Computed values

the product complex of the gas-phase ligand exchange Si(OCH3)4 + AlH3 → SiH(OCH3)3 + AlH2(CH3O) (singlet) was studied in PW6B95-D3(BJ)//ωB97X-D3(BJ) (remark: not checked against measurements), where its enthalpy at 298 K relative to the separated reactants equals -130.1 kJ/mol.
Within PW6B95-D3(BJ)//ωB97X-D3(BJ), the reactant complex of the gas-phase oxidative addition Ir(EtCp) + HI → IrH(EtCp)I (triplet multiplicity) (remark: not checked against measurements; strong spin-orbit coupling is left out) is found to have an enthalpy at 298 K relative to the separated reactants of -120.8 kJ/mol.
Within ωB97M-V//ωB97X-D3(BJ), the ReCl<sub>4</sub>···HCl product complex formed by gas-phase abstraction from ReCl<sub>5</sub> by atomic hydrogen (spin multiplicity 4) (remark: not checked against measurements; strong spin-orbit coupling is left out) is found to have an enthalpy at 298 K relative to the separated reactants of -218.3 kJ/mol.
the reactant complex of the gas-phase reaction Si(CH3)3(NHSi(CH3)3) + HOSiH2OSiH2OH → Si(CH3)3(OSiH2OSiH2OH) + Si(CH3)3(NH2) (singlet; path: proton relay through the neighboring OH; second reactant: a molecular model of a pair of neighbouring silanols; surface modeled: silica) was studied in ωB97M-V//ωB97X-D3(BJ) (remark: not checked against measurements), where its enthalpy at 298 K relative to the separated reactants equals -45.3 kJ/mol.
Within PBE0-D3(BJ)//ωB97X-D3(BJ), the reactant complex of the gas-phase oxidative addition RhCp + SiH2Cl2 → Rh(SiH2Cl)CpCl (triplet multiplicity) (remark: not checked against measurements) is found to have an enthalpy at 298 K relative to the separated reactants of -141.6 kJ/mol.
Within PBE0-D3(BJ)//ωB97X-D3(BJ), the pre-reactive complex of MoO<sub>2</sub>F<sub>2</sub> and H<sub>2</sub>O in their gas-phase addition to form MoO(OH)<sub>2</sub>F<sub>2</sub> (S = 0) (remark: not checked against measurements) is found to have an enthalpy at 298 K relative to the separated reactants of -43.9 kJ/mol.
Within PW6B95-D3(BJ)//ωB97X-D3(BJ), the reactant complex of the gas-phase ligand exchange CuI + Si2H6 → CuH + SiH3SiH2I (singlet) (remark: not checked against measurements) is found to have an enthalpy at 298 K relative to the separated reactants of -93.3 kJ/mol.
Within r²SCAN-D4//ωB97X-D3(BJ), the reactant complex of the gas-phase reaction Mo(CO)5 + cyclo[NHSiH2NHSiH2] → MoH(cyclo[NSiH2NHSiH2])(CO)5 (singlet; second reactant: a molecular model of a silazane ring of two Si; surface modeled: silicon nitride) (remark: not checked against measurements; a structure keeps a stray imaginary mode) is found to have an enthalpy at 298 K relative to the separated reactants of -105.5 kJ/mol.
an intermediate complex in the ligand exchange Ga(C<sub>2</sub>H<sub>5</sub>)<sub>3</sub> + AlH<sub>3</sub> → GaH(C<sub>2</sub>H<sub>5</sub>)<sub>2</sub> + AlH<sub>2</sub>(C<sub>2</sub>H<sub>5</sub>) in the gas phase (singlet, both breaking and forming bonds present) was studied in r²SCAN-D4//ωB97X-D3(BJ) (remark: not checked against measurements), where its enthalpy at 298 K relative to the separated reactants equals -115.5 kJ/mol.
Within PW6B95-D3(BJ)//ωB97X-D3(BJ), an intermediate of the gas-phase ligand exchange Ir(acac)(CO)2 + BCl3 → IrCl(CO)2 + BCl2OC(CH3)(CHC(CH3)(O)) (singlet, with both the old and the new bonds; acac: acetylacetonate) (remark: not checked against measurements) is found to have an enthalpy at 298 K relative to the separated reactants of -13.7 kJ/mol.
Within PBE0-D3(BJ)//ωB97X-D3(BJ), the reactant complex (RC) for HfCl<sub>4</sub> + C<sub>6</sub>H<sub>5</sub>OH → Hf(OC<sub>6</sub>H<sub>5</sub>)Cl<sub>3</sub> + HCl in the gas phase (singlet; second reactant: a molecular model of a phenolic hydroxyl; surface modeled: an oxidised carbon mask, or a resist) (remark: not checked against measurements) is found to have an enthalpy at 298 K relative to the separated reactants of -56.6 kJ/mol.
Within r²SCAN-D4//ωB97X-D3(BJ), the reactant complex (RC) of the protolysis Al(CH<sub>3</sub>)<sub>2</sub>Cl(g) + H<sub>2</sub>O<sub>2</sub>(g) → Al(CH<sub>3</sub>)<sub>2</sub>(OOH)(g) + HCl(g) (S = 0) (remark: not checked against measurements) is found to have an enthalpy at 298 K relative to the separated reactants of -88.0 kJ/mol.
the product complex of the gas-phase protolysis InF3 + HCl → InClF2 + HF (singlet) was studied in PBE0-D3(BJ)//ωB97X-D3(BJ) (remark: not checked against measurements), where its enthalpy at 298 K relative to the separated reactants equals -120.4 kJ/mol.
Within PBE0-D3(BJ)//ωB97X-D3(BJ), the reactant complex of the gas-phase oxidative addition RhCl(CO)2 + CH4 → RhH(CH3)Cl(CO)2 (singlet) (remark: not checked against measurements) is found to have an enthalpy at 298 K relative to the separated reactants of -39.4 kJ/mol.
the product complex (PC) for MoF<sub>5</sub> + HCl → MoClF<sub>4</sub> + HF (protolysis, gas phase) (doublet state) was studied in PW6B95-D3(BJ)//ωB97X-D3(BJ) (remark: not checked against measurements), where its enthalpy at 298 K relative to the separated reactants equals -27.6 kJ/mol.
Within ωB97M-V//ωB97X-D3(BJ), the pre-reactive complex of MoOCl<sub>4</sub> and BH<sub>3</sub> in their gas-phase addition to form MoH(BH<sub>2</sub>O)Cl<sub>4</sub> (S = 0) (remark: not checked against measurements) is found to have an enthalpy at 298 K relative to the separated reactants of -36.9 kJ/mol.
Within PW6B95-D3(BJ)//ωB97X-D3(BJ), the product complex of the gas-phase silylation Ti(N(CH3)2)4 + SiH4 → Ti(N(CH3)2)3(SiH3) + HN(CH3)2 (S = 0) (remark: not checked against measurements) is found to have an enthalpy at 298 K relative to the separated reactants of 35.5 kJ/mol.
the reactant complex (RC) for SiCl<sub>3</sub>(CH<sub>2</sub>CH<sub>2</sub>CH<sub>3</sub>) + Si(OCH<sub>3</sub>)(OSiH<sub>3</sub>)<sub>3</sub> → SiCl<sub>2</sub>(OCH<sub>3</sub>)(CH<sub>2</sub>CH<sub>2</sub>CH<sub>3</sub>) + SiCl(OSiH<sub>3</sub>)<sub>3</sub> in the gas phase (singlet; second reactant: a molecular model of a methoxy group; surface modeled: silica) was studied in ωB97M-V//ωB97X-D3(BJ) (remark: not checked against measurements), where its enthalpy at 298 K relative to the separated reactants equals -27.7 kJ/mol.
Within PBE0-D3(BJ)//ωB97X-D3(BJ), the product complex of the gas-phase reaction Si(CH3)3(NHSi(CH3)3) + HOSiH2OSiH2OH → Si(CH3)3(OSiH2OSiH2OH) + Si(CH3)3(NH2) (singlet; second reactant: a molecular model of a pair of neighbouring silanols; surface modeled: silica) (remark: not checked against measurements) is found to have an enthalpy at 298 K relative to the separated reactants of -107.4 kJ/mol.
Within PBE0-D3(BJ)//ωB97X-D3(BJ), the pre-reaction complex of the gas-phase ligand exchange InCl<sub>3</sub> + AlH(CH<sub>3</sub>)<sub>2</sub> → InHCl<sub>2</sub> + Al(CH<sub>3</sub>)<sub>2</sub>Cl (S = 0) (remark: not checked against measurements) is found to have an enthalpy at 298 K relative to the separated reactants of -106.1 kJ/mol.
Within r²SCAN-D4//ωB97X-D3(BJ), the reactant complex of the gas-phase abstraction Cu(dmap)2 + H → Cu(CH3N(CH2)CH2CH(CH3)O)(dmap) + H2 (singlet; dmap: 1-dimethylamino-2-propoxide) (remark: not checked against measurements) is found to have an enthalpy at 298 K relative to the separated reactants of -107.3 kJ/mol.
the reactant complex of the gas-phase reaction Ru(C2H5)Cp(CO)2 + Si(OH)(OSiH3)3 → RuCp(OH)(CO)2 + Si(OSiH3)3(CH2CH3) (singlet; second reactant: a molecular model of a lone silanol; surface modeled: silica) was studied in r²SCAN-D4//ωB97X-D3(BJ) (remark: not checked against measurements), where its enthalpy at 298 K relative to the separated reactants equals -28.7 kJ/mol.
the reactant complex of the gas-phase reaction MoH2Cp2 + SiH3OH → MoH(OSiH3)Cp2 + H2 (singlet; second reactant: a molecular model of a lone silanol, in its smallest model; surface modeled: silica) was studied in PW6B95-D3(BJ)//ωB97X-D3(BJ) (remark: not checked against measurements), where its enthalpy at 298 K relative to the separated reactants equals -34.7 kJ/mol.
the pre-reactive complex of the abstraction Zn(CH<sub>3</sub>)<sub>2</sub> + H → Zn(CH<sub>2</sub>)(CH<sub>3</sub>) + H<sub>2</sub> in the gas phase (doublet state) was studied in r²SCAN-D4//ωB97X-D3(BJ) (remark: not checked against measurements), where its enthalpy at 298 K relative to the separated reactants equals -51.2 kJ/mol.
the product complex (PC) for Rh(CH<sub>2</sub>CHCH<sub>2</sub>)(CO)<sub>2</sub> + HCl → RhCl(CO)<sub>2</sub> + CH<sub>3</sub>CHCH<sub>2</sub> (protolysis, gas phase) (S = 0) was studied in r²SCAN-D4//ωB97X-D3(BJ) (remark: not checked against measurements), where its enthalpy at 298 K relative to the separated reactants equals -92.0 kJ/mol.
the product complex of the gas-phase reaction Hf(N(CH3)2)3Cp + Si(OH)(NH2)3 → Hf(OSi(NH2)3)(N(CH3)2)2Cp + HN(CH3)2 (singlet; second reactant: a molecular model of a silanol on nitride; surface modeled: silicon nitride) was studied in r²SCAN-D4//ωB97X-D3(BJ) (remark: not checked against measurements), where its enthalpy at 298 K relative to the separated reactants equals -141.1 kJ/mol.
the reactant complex (RC) for MoOCl<sub>4</sub> + C<sub>6</sub>H<sub>5</sub>OH → MoO(OC<sub>6</sub>H<sub>5</sub>)Cl<sub>3</sub> + HCl in the gas phase (singlet; second reactant: a molecular model of a phenolic hydroxyl; surface modeled: an oxidised carbon mask, or a resist) was studied in PW6B95-D3(BJ)//ωB97X-D3(BJ) (remark: not checked against measurements), where its enthalpy at 298 K relative to the separated reactants equals -49.6 kJ/mol.
Within ωB97M-V//ωB97X-D3(BJ), the reactant complex of the gas-phase reaction MoH2Cp2 + SiCl(OSiH3)3 → MoH2CpCl + Si(OSiH3)3(cyclo[CHCHCHCHCH]) (singlet; second reactant: a molecular model of a chloride; surface modeled: silica) (remark: not checked against measurements) is found to have an enthalpy at 298 K relative to the separated reactants of -34.6 kJ/mol.
the reactant complex of the gas-phase reaction Hf(CH3)2Cp2 + Si(OH)2(OSiH3)2 → Hf(OSi(OH)(OSiH3)2)(CH3)Cp2 + CH4 (singlet; second reactant: a molecular model of a geminal silanol; surface modeled: silica) was studied in r²SCAN-D4//ωB97X-D3(BJ) (remark: not checked against measurements), where its enthalpy at 298 K relative to the separated reactants equals -27.9 kJ/mol.
Within ωB97M-V//ωB97X-D3(BJ), an intermediate of the gas-phase ligand exchange RhF6 + Al(CH3)3 → Rh(CH3)F5 + Al(CH3)2F (quartet, whose only reacting bonds are the old Rh-F and the new Al-F) (remark: not checked against measurements) is found to have an enthalpy at 298 K relative to the separated reactants of -390.8 kJ/mol.
the reactant complex (RC) of WCl<sub>5</sub>(g) + B(OH)(OSiH<sub>3</sub>)<sub>2</sub>(g) → W(OB(OSiH<sub>3</sub>)<sub>2</sub>)Cl<sub>4</sub>(g) + HCl(g) (doublet; second reactant: a molecular model of boron's hydroxyl; surface modeled: silica) was studied in PBE0-D3(BJ)//ωB97X-D3(BJ) (remark: not checked against measurements; strong spin-orbit coupling is left out), where its enthalpy at 298 K relative to the separated reactants equals -54.4 kJ/mol.
an intermediate of the gas-phase oxidative addition Ru(acac)2(CO) + SiH4 → RuH(SiH3)(acac)2(CO) (singlet, with both the old and the new bonds; acac: acetylacetonate) was studied in PW6B95-D3(BJ)//ωB97X-D3(BJ) (remark: not checked against measurements), where its enthalpy at 298 K relative to the separated reactants equals -70.5 kJ/mol.